Calculated properties

Task: estimate the rev-vdW-DF2 result for Al-substituted tetragonal MoSi<sub>2</sub>(112) (Si-terminated, one Si → Al, site depth 4.4 Å).
Answer: h_Al above the clean-surface top atomic plane -4.33 Å, displacement Δr of Al from its nominal lattice site 0.03 Å, r(Al–nearest Si) 2.61 Å, r(Al–nearest Mo) 2.64 Å, Bader charge on Al 1.66 e and maximal displacement magnitude among host atoms 0.08 Å